## tetragonal ordered SrHf0.5Ti0.5O3 (I4/m, no. 87), +2% uniaxial strain along [110], other dimensions held
MACE-MPA-0 (machine-learned potential) results
energy relative to the unstrained cell: 4.407 meV/atom
uniaxial stress, positive in tension: 5.240 GPa

## orthorhombic CNNb2 (Imma, no. 74), +0.5% uniaxial strain along [100]
PET-OMat-S (machine-learned potential) results
energy relative to the unstrained cell: 0.470 meV/atom
uniaxial stress, positive in tension: 2.598 GPa

## Be (P63/mmc), +1.6% biaxial strain in the (0001) plane
PET-MAD-S 1.6 (machine-learned potential) results
energy relative to the unstrained cell: 4.052 meV/atom
mean in-plane stress, positive in tension: 4.992 GPa

## rhombohedral ordered CoGe0.25Si0.75 (R3, no. 146), -0.75% biaxial strain in the (0001) plane
GFN1-xTB (tight binding) results
energy relative to the unstrained cell: 1.043 meV/atom
mean in-plane stress, positive in tension: -1.978 GPa

## tetragonal ordered BaZr0.5Ti0.5O3 (P4mm, no. 99), -1% biaxial strain in the (110) plane
PET-OMAD-S (machine-learned potential) results
energy relative to the unstrained cell: 2.451 meV/atom
mean in-plane stress, positive in tension: -2.903 GPa

## Zr3TiO8 (I-42m), +0.75% biaxial strain in the (001) plane
rigid-ion Morse (force field) results
energy relative to the unstrained cell: 2.403 meV/atom
mean in-plane stress, positive in tension: 4.525 GPa

## ScIn2GaO6 (R3), -1% uniaxial strain along [1-100]
SevenNet-l3i5+D3(BJ) (machine-learned potential) results
energy relative to the unstrained cell: 0.723 meV/atom
uniaxial stress, positive in tension: -1.935 GPa

## 19H-CSi, +1.5% biaxial strain in the (0001) plane
DFT (PBE) results
energy relative to the unstrained cell: 8.008 meV/atom
mean in-plane stress, positive in tension: 8.167 GPa